Simulation summary

At the rev-vdW-DF2 level, deposition of solid W from gaseous W(CO)₆ and H₂ by W(CO)₆ + 12 H₂ → W + 3 C₂H₄ + 6 H₂O, with all other species gaseous (remark: this method missed its lab check, putting depositions too far uphill) shows a reaction energy (electronic) of -4.48 eV, a Gibbs free energy change at 200 °C for gaseous reactants and products each at 1 bar of -0.72 eV, a Gibbs free energy change at 300 °C for gaseous reactants and products each at 1 bar of -0.36 eV and a Gibbs free energy change at 400 °C for gaseous reactants and products each at 1 bar of 0.05 eV.
According to transition-state theory on PBEsol, an isolated Co adatom at a close-packed step edge of Rh(100) (remark: the same calculation in r2SCAN+rVV10 missed its lab check on barriers) has a single-path hop rate of a step-attached adatom along the step foot at 25 °C of 0.52 s⁻¹, a single-path hop rate of a step-attached adatom along the step foot at 100 °C of 230 s⁻¹, a single-path hop rate of a step-attached adatom along the step foot at 250 °C of 230000 s⁻¹ and a single-path hop rate of a step-attached adatom along the step foot at 400 °C of 1.1e+07 s⁻¹.